DFT results

With r²SCAN, we obtain for diffusion of the interstitial Cl along the Σ7 (21-30) twin boundary in WC-type TaN (remark: not checked against measurements; the defect's lowest form includes an antisite, and might come apart; some host atoms leave their sites in the lowest form) a segregation energy of the defect from the TaN lattice interior (negative = trapped at the boundary) of -8.67 eV.

With rev-vdW-DF2, we obtain for Pd in place of one Rh atom 1.8 Å below the Rh(100) surface a Pd height above the topmost atoms of the clean surface of -1.84 Å, a deviation of the palladium atom from the regular lattice position of 0.01 Å, a shortest Pd–Rh distance of 2.67 Å, a net Bader charge of Pd of -0.04 e and a maximal displacement magnitude among host atoms of 0.02 Å.

With PBEsol ΔSCF on r²SCAN+rVV10 geometries, we obtain for a C atom (bonded to 3 H and B) of intact adsorbed BMe3 on clean NiSi(010) surface (indexed in Pnma with b as the shortest axis) (coverage 0.89 × 10¹⁴ cm⁻²) (remark: its lab check passed, but had no case like this; the thin slab distorts; the surface is metastable, as it has a lower form) a binding energy of the C 1s photoemission line (zero at the Fermi level, calibrated using one measured line) of 283.70 eV.

Calculations on an O atom (neighbours Ga at 1.82 Å (which has 4 O), Zn at 1.93 Å (5 O), In at 2.21 Å (6 O)) in a-In–Ga–Zn–O with cation ratio In:Ga:Zn = 1:1:2 (melt-quench model no. 6, without defects, 1 eV smearing, energy calibration from the experimental ZnO peak position) with LAK with a full core hole on r²SCAN geometries (remark: such values missed their lab check; a learned potential made the glass) yield an O K-edge XANES onset energy at σ = 0.25 Mb of 531.78 eV, an O K-edge XAS centroid (528–548 eV) of 538.25 eV, an E_peak (O K-edge XAS, peak 1 of 2) of 533.7 eV and an O K-edge XAS peak position (peak 2 of 2) of 536.7 eV.